Calculated properties

CdPb2Bi2 (space group I4/mmm) by r2SCAN+rVV10 -> volume per atom 35.9 Å3/atom